Simulation summary

PBE0-D3(BJ)//ωB97X-D3(BJ) run on gaseous HfO, name: hafnium monoxide (remark: not checked against measurements; includes a large, rough spin-orbit shift) finished: vertical electron affinity (VEA) = 0.67 eV, adiabatic electron affinity = 0.70 eV, vertical detachment energy (VDE) of the anion = 0.82 eV
r2SCAN-D4//ωB97X-D3(BJ) run on gaseous NiMe2, name: dimethylnickel (remark: not checked against measurements; the double hybrid and the other functionals disagree; a ground state's spin is unsure) finished: vertical electron affinity (VEA) = 1.16 eV